With PET-OMat-S (machine-learned potential), we obtain for Fe2Co3PtNi2 (Cmmm) an energy of formation of -0.08 eV per atom.